DFT results

Calculations on CaEuU₂O₈ (R-3m, rhombohedral) with r2SCAN yield a bulk modulus K of 163 GPa.
Calculations on irarsite (IrAsS) (P2₁3, cubic) with r2SCAN yield a bulk modulus K of 182 GPa.
Calculations on Ba₄AsPO (Cmcm, orthorhombic) with r²SCAN+rVV10 yield a bulk modulus K of 45 GPa.
Calculations on La3AgZn2 (P4/mmm) with r2SCAN yield a bulk modulus K of 51 GPa.
With r²SCAN+rVV10, we obtain for Ta₂RhS₆ (C2/m, monoclinic) a bulk modulus K of 50 GPa.
Calculations on CsPo₂O₆ (Fd-3m, cubic) with r2SCAN yield a bulk modulus K of 90 GPa.
Calculations on CoPtSi (F-43m, cubic) with r2SCAN yield a bulk modulus K of 168 GPa.
With r2SCAN, we obtain for full-Heusler Ru₂ZrSn a bulk modulus K of 209 GPa.
With r2SCAN, we obtain for Zr6Zn23B (Fm-3m) a bulk modulus K of 116 GPa.
Calculations on MnOSe (Pnma, orthorhombic) with r²SCAN+rVV10 yield a bulk modulus K of 47 GPa.
With r2SCAN, we obtain for Cu6OF11 (P1) a bulk modulus K of 95 GPa.
With r2SCAN, we obtain for Ba2InSi (Amm2) a bulk modulus K of 26 GPa.
With r2SCAN, we obtain for RhSi (Pnma) a bulk modulus K of 212 GPa.
Calculations on BaSrIn6 (P-6m2) with r2SCAN yield a bulk modulus K of 31 GPa.
Calculations on Hf₃Zr₃MnBi₂ (P-62m, hexagonal) with r2SCAN yield a bulk modulus K of 105 GPa.
With r2SCAN, we obtain for Ba3Zn2Ge4 (C2/m) a bulk modulus K of 47 GPa.
Calculations on C₁₀H₁₈CdO₉ (C2/c, monoclinic) with r²SCAN+rVV10 yield a bulk modulus K of 17 GPa.
Calculations on MnFeSi₂O₆ (C2/c, monoclinic) with r²SCAN+U yield a bulk modulus K of 91 GPa.
With r2SCAN, we obtain for HfZr₂Pd (P4/mmm, tetragonal) a bulk modulus K of 121 GPa.
With r2SCAN, we obtain for Ca₂ScInO₅ (Cmc2₁, orthorhombic) a bulk modulus K of 82 GPa.
With r2SCAN, we obtain for Ba3Y2H2O5 (Imm2) a bulk modulus K of 67 GPa.
With r2SCAN, we obtain for MgIrSn (F-43m, cubic) a bulk modulus K of 115 GPa.
Calculations on Ti3FeIr2 (P4/mmm) with r2SCAN yield a bulk modulus K of 205 GPa.
Calculations on Ce₂Ir₇ (R-3m, rhombohedral) with r2SCAN yield a bulk modulus K of 234 GPa.
With r2SCAN, we obtain for Sc₃Rh₂Ga₄ (C2/m, monoclinic) a bulk modulus K of 114 GPa.
With r2SCAN, we obtain for Ca13Nb3Si8O36 (P1) a bulk modulus K of 102 GPa.
With r2SCAN, we obtain for BiScO₃ (Pnma, orthorhombic) a bulk modulus K of 160 GPa.
Calculations on Sr3Ca12Mg (P4/mmm) with r2SCAN yield a bulk modulus K of 17 GPa.
With r2SCAN, we obtain for SrAuIn (Pnma, orthorhombic) a bulk modulus K of 55 GPa.
Calculations on MoSeS (P-3m1, trigonal) with r²SCAN+rVV10 yield a bulk modulus K of 51 GPa.
Calculations on ZrTa₂B₄ (Immm, orthorhombic) with r2SCAN yield a bulk modulus K of 278 GPa.
Calculations on TbAuGe (P63mc) with r2SCAN yield a bulk modulus K of 102 GPa.